Simulation summary

Calculations on Li₄Ni₂Ga₂Ge [P3m1] with r²SCAN yield a crystal density of 5.24 g cm⁻³, an E_coh of 3.13 eV atom⁻¹ and a density of states at the Fermi energy of 0.284 per eV per atom.
With r²SCAN, we obtain for LaMgBeH7 [Cm] a crystal density of 2.96 g cm⁻³ and an E_coh of 2.92 eV atom⁻¹.
With r2SCAN+rVV10, we obtain for Ca₂Cu₂ThSe₅ [C2/m] a crystal density of 5.88 g cm⁻³, a signed distance to the hull of all other phases (positive above) of 69 meV per atom and an E_coh of 4.79 eV atom⁻¹.
With r²SCAN, we obtain for dicesium chromate [C2/m] a crystal density of 4.20 g cm⁻³, a signed distance to the hull of all other phases (positive above) of 27 meV per atom and an E_coh of 4.46 eV atom⁻¹. As measured, Cs2CrO4 (Pnma) has a density of 4.237 g/cm³.